r²SCAN run on TaRuCo [P63/mmc], uniaxial strain ∥ [0001]: +3%, transverse dimensions constant (remark: without LO-TO splitting) finished: top zone-centre optical mode = 251 cm⁻¹